When tetrakis(tert-butoxo)hafnium adsorbed on β-Si3N4(0001) slab carrying 6.0 OH and 6.0 NH surface groups per nm² (1.50 nm² of surface per supercell) is calculated with r2SCAN+rVV10 (remark: the slab has a lower form), the shortest distance from the molecule's O to the surface's H is 1.71 Å, the percentage elongation of the most stretched Hf-O bond of the adsorbate is 4 % and the Bader net charge of the adsorbate is 0.09 e.
When a surface O atom (bonded to Ga, and to Si of the adsorbate; 0.4 Å below the adsorbate-free surface's top heavy atom; one of 2 alike) beside the adsorbed product of the step O-H* + O-SiHCl2* → (O)2SiHCl* + HCl (earlier: SiHCl3 binds at O-H and loses Cl as HCl) on amorphous InGaZnO4 surface at a coverage of 6.9 OH per nm² (coverage 0.86 × 10¹⁴ cm⁻²) is calculated with HSE06 ΔSCF on r2SCAN+rVV10 geometries (remark: its lab check passed, but had no case like this; one small patch, and a learned potential made the glass; the surface is metastable, as it has a lower form; the product may have lower forms), the O 1s BE (vs. E_vac of the adsorbate-free surface, one-point calibration to experiment) is 536.01 eV and the O 1s relative binding energy (substrate line set to zero) is 1.47 eV.